{"compound": "Fe3Pt5", "space_group": "C2/c", "system": "Co substituting for Fe (next to 4 Fe and 8 Pt), 1 in 12", "method": "GGA-PBEsol", "density of states within about 0.4 eV of the Fermi level [states/eV per atom]": 0.868, "spin polarisation near the Fermi level [%]": -38.25, "net spin moment of the cell [μB]": 42.88, "largest spin moment on one atom [μB]": 3.093}
{"compound": "Ir3Co", "space_group": "C2/m, no. 12", "system": "Pt dopant on an Ir site (next to 3 Co and 9 Ir), 1 in 27", "method": "GGA-PBEsol", "density of states within about 0.4 eV of the Fermi level [states/eV per atom]": 1.065, "spin polarisation near the Fermi level [%]": -12.42, "net spin moment of the cell [μB]": 13.92, "largest spin moment on one atom [μB]": 1.562}
{"compound": "V15Ru", "space_group": "Pm-3m, no. 221", "system": "Cr dopant on a vanadium site (site 4 of 4), 1 in 30", "method": "GGA-PBEsol", "density of states within about 0.4 eV of the Fermi level [states/eV per atom]": 1.390}
{"compound": "Sn2Te", "space_group": "P2_1/m, no. 11", "method": "r2SCAN+rVV10", "density of states within about 0.4 eV of the Fermi level [states/eV per atom]": 0.121, "shear modulus (Hill average) [GPa]": 15.01, "Young's modulus (Hill average) [GPa]": 38.51, "Poisson's ratio (Hill average)": 0.282}
{"compound": "Y3AuZn2", "space_group": "P4/mmm", "system": "neutral Au vacancy, 24-atom cell", "method": "DFT-LDA", "density of states within about 0.4 eV of the Fermi level [states/eV per atom]": 0.886}
{"compound": "Y5CS5", "space_group": "C2/m", "method": "r2SCAN+rVV10", "density of states within about 0.4 eV of the Fermi level [states/eV per atom]": 0.199}
{"compound": "TiAl", "space_group": "I41/amd", "method": "GGA-PBEsol", "density of states within about 0.4 eV of the Fermi level [states/eV per atom]": 0.724}
{"compound": "VNi6Si", "space_group": "P4/mmm, no. 123", "method": "HSE", "remark": "doubtful: the average over energy may be far from the value at the Fermi level itself, and can even change the other way", "density of states within about 0.4 eV of the Fermi level [states/eV per atom]": 0.501}
{"compound": "Ag6Cu5Al", "space_group": "Amm2, no. 38", "method": "r2SCAN+rVV10", "density of states within about 0.4 eV of the Fermi level [states/eV per atom]": 0.299}
{"compound": "Pt6GaAl", "space_group": "P4/mmm", "method": "GGA-PBEsol", "density of states within about 0.4 eV of the Fermi level [states/eV per atom]": 0.569}
{"compound": "Ti5VGa6", "space_group": "Immm, no. 71", "system": "neutral antisite Ga on the Ti sublattice (site 2 of 3), 36-atom cell", "method": "HSE", "density of states within about 0.4 eV of the Fermi level [states/eV per atom]": 0.420}
{"compound": "Cu2CdGeSeTe3", "space_group": "Cm, no. 8", "method": "GGA-PBEsol", "density of states within about 0.4 eV of the Fermi level [states/eV per atom]": 0.129}
{"compound": "Mg2HfIn", "space_group": "P4/mmm", "system": "Cd substituting for In, 1 in 8", "method": "GGA-PBEsol", "density of states within about 0.4 eV of the Fermi level [states/eV per atom]": 0.471}
{"compound": "SnNbVS6", "space_group": "P3m1, no. 156", "system": "P dopant on a S site (site 5 of 6), 16.7% P", "method": "GGA-PBEsol", "density of states within about 0.4 eV of the Fermi level [states/eV per atom]": 0.403, "spin polarisation near the Fermi level [%]": 47.56, "net spin moment of the cell [μB]": 1.044, "largest spin moment on one atom [μB]": 1.064}
{"compound": "Sc4CuTe", "space_group": "P2_1/m, no. 11", "system": "Se dopant on a Te site, 1 in 4", "method": "GGA-PBEsol", "density of states within about 0.4 eV of the Fermi level [states/eV per atom]": 1.105}
{"compound": "NbRh2Al3", "space_group": "P4/mmm", "system": "Zn substituting for Al (8-fold site), 1 in 12", "method": "GGA-PBEsol", "density of states within about 0.4 eV of the Fermi level [states/eV per atom]": 0.344}